Simulation summary

| Crystal | Space group | Case | measured | Method | Remark | Computed band gap [eV] |
|---|---|---|---|---|---|---|
| Sc$_{3}$RhAl$_{3}$Sn$_{2}$ (10$\bar{1}$0) | #189 | film thickness 6.0 Å | - | r²SCAN+D3(BJ)+SOC | - | 0.0 |
| Mg$_{2}$NbPd$_{3}$ (101) | #123 | film thickness 14.1 Å | - | HSE | - | 0.0 |
| YPo (001) | #225 | film thickness 9.4 Å | - | HSE | - | 0.0 |
| VNiGe | #11 | - | - | r²SCAN+rVV10 | - | 0.0 |
| zinc telluride (ZnTe) | #59 | (100) slab, film thickness 8.6 Å | bulk ZnTe (cubic, F-43m): band gap = 2.26 eV (300 K) | HSEsol | - | 2.6 |
| CdZnO$_{2}$ (100) | #33 | film thickness 5.9 Å | - | HISS | - | 2.9 |
| HfNiP (010) | #62 | film thickness 7.3 Å | - | r²SCAN | - | 0.0 |
| Cu$_{2}$HgSiSe$_{2}$Te$_{2}$ | #42 | - | - | AM05 | doubtful: the gap is so narrow that the bands may be crossed or inverted | 0.0 |
| TiCoSn | #62 | - | - | GGA-PBEsol | - | 0.0 |
| Pb5STe2Se2 | Imm2 | - | - | GGA-PBEsol | - | 0.2 |
| CsAgS$_{3}$ (100) | #15 | film thickness 11.2 Å | - | GGA-PBEsol | - | 0.0 |
| Tl$_{4}$SSe (010) | #12 | film thickness 6.5 Å | - | HSE | - | 1.2 |
| Ti$_{2}$InN | - | (11$\bar{2}$0)-cut slab, thickness ≈ 9 Å, indices referred to the ordered cell, Ga substituted for the outermost In | - | HSE | - | 0.0 |
| Ta$_{12}$FeOsRu$_{2}$ | #8 | - | - | r²SCAN+rVV10 | - | 0.0 |
| La$_{3}$NiSn | #194 | - | - | GGA-PBEsol | - | 0.0 |
| Hf$_{4}$Cu$_{4}$Ge$_{2}$Si$_{2}$BiSb$_{3}$ | #42 | - | - | LDA+SOC | - | 0.0 |
| CsAlSe$_{2}$ | #15 | - | - | WC | - | 2.7 |
| V$_{3}$Mo$_{3}$Si$_{2}$ | #155 | - | - | HSE12s | - | 0.0 |
| MgAgZn$_{2}$ (100) | #119 | film thickness 4.1 Å | - | HISS | - | 0.0 |
| KHSe$_{3}$ (001) | #2 | film thickness 6.3 Å | - | GGA-PBEsol | - | 1.3 |
| Pt$_{2}$Ni (001) | #139 | film thickness 22.0 Å | - | HSEsol | - | 0.0 |
| In3Te | Pnma | - | - | HSE | - | 0.0 |
| Ni$_{6}$GeTe$_{2}$ | #107 | - | - | HSEsol | - | 0.0 |
| VPt$_{8}$ | - | (110)-cut slab, thickness ~12 Å, Pd replacing the outermost Pt atoms | - | HSE | - | 0.0 |
| LaZnAsN | #186 | - | - | HSE | - | 0.0 |
| MnFeS$_{2}$ | #115 | 2D slab, 4 layers thick | - | rVV10 | doubtful | 0.0 |
| Ti3IrCo2 | P4/mmm | (110) surface, 8.3 Å film | - | GGA-PBEsol | - | 0.0 |
| Bi$_{3}$SeS$_{3}$ (010) | #11 | film thickness 3.8 Å | - | GGA-PBEsol | - | 0.0 |
| BaZrP$_{2}$ (11$\bar{2}$0) | #166 | film thickness 7.8 Å | - | HSE12s | - | 0.8 |
| BaRhCu$_{2}$ (11$\bar{2}$0) | #166 | film thickness 4.3 Å | - | r²SCAN | - | 0.0 |
| MgCuAs | - | (11$\bar{2}$0)-cut slab, thickness ≈ 8 Å, indices referred to the ordered cell, Hg substituted for the outermost Mg | - | r²SCAN | - | 0.5 |
| Ga$_{3}$BN$_{3}$P (11$\bar{2}$0) | #156 | film thickness 7.9 Å | - | r²SCAN+rVV10 | - | 1.3 |